Simulation summary

HSE06 gives SiSe2 [C2/c] an avg. NN distance at the Se site (2 neighbors) of 2.288 Å.
HSE06+D3 predicts that As4Se5 [P21/m] has an avg. NN distance at the Se site (2 neighbors) of 2.385 Å.